DFT results

gaseous PtCl(CO)2, name: dicarbonylchloroplatinum by ωB97X-D3(BJ) => Hirshfeld charge on Pt 0.26 e, Hirshfeld charge on Cl -0.32 e, minimum Hirshfeld charge on a single CO ligand 0.00 e, max. signed Hirshfeld charge on one CO ligand 0.06 e, Hirshfeld spin population on the Pt atom 0.64, Hirshfeld spin population on the Cl atom 0.14
gaseous PtOF⁻, triplet, anion of: fluorooxoplatinum by ωB97X-D3(BJ) => Hirshfeld charge on Pt -0.10 e, Hirshfeld charge on O -0.46 e, Hirshfeld charge on F -0.44 e, Hirshfeld spin population on the Pt atom 1.09, Hirshfeld spin population on the O atom 0.81, Hirshfeld spin population on the F atom 0.10
gaseous Pt(CO)2(NCMe)⁺, doublet, cation of: (acetonitrile)dicarbonylplatinum by ωB97X-D3(BJ) => Hirshfeld charge on Pt 0.39 e, minimum Hirshfeld charge on a single CO ligand 0.13 e, max. signed Hirshfeld charge on one CO ligand 0.16 e, Hirshfeld charge on the acetonitrile ligand 0.32 e, Hirshfeld spin population on the Pt atom 0.73, min. Hirshfeld spin on one CO ligand 0.10
gaseous Pt(CO)4⁺, doublet, cation of: tetracarbonylplatinum by ωB97X-D3(BJ) => Hirshfeld charge on Pt 0.36 e, net charge on each carbonyl ligand from Hirshfeld population analysis 0.16 e, Hirshfeld spin population on the Pt atom 0.49, Hirshfeld spin population on each CO ligand 0.13
gaseous PtS, name: platinum monosulfide by ωB97X-D3(BJ) => Hirshfeld charge on Pt 0.08 e, Hirshfeld charge on S -0.08 e, Hirshfeld spin population on the Pt atom 0.86, Hirshfeld spin population on the S atom 1.14
gaseous PtOCl2⁻, doublet, anion of: dichlorooxoplatinum by ωB97X-D3(BJ) => Hirshfeld charge on Pt 0.21 e, Hirshfeld charge on O -0.36 e, Hirshfeld atomic charge of each Cl -0.42 e, Hirshfeld spin population on the Pt atom 0.28, Hirshfeld spin population on the O atom 0.67, Hirshfeld spin population on each Cl atom 0.03
gaseous PtMe3⁻, singlet, anion of: trimethylplatinum by ωB97X-D3(BJ) => Hirshfeld charge on Pt 0.09 e, least positive partial charge on a single methyl ligand from Hirshfeld population analysis -0.44 e, maximum Hirshfeld charge on a single methyl ligand -0.21 e